First-principles data

At the r²SCAN level, PtGa2 in Pnma, #62 shows a bulk modulus of 136 GPa.

According to r²SCAN, Fe4Co3Al14 in P4/mnc, #128 has an energy of formation of -0.29 eV per atom.

At the HSE level, Li15Mn4O(PO4)3P4 in P-42m, #111 shows a theoretical least direct gap of 2.09 eV, a density of 2.64 g/cm³ and an energy above competing phases of 81 meV/atom.

At the r2SCAN+rVV10 level, TaNb2Te5 in C2/m, #12 shows a volume of 26.6 Å³ per atom.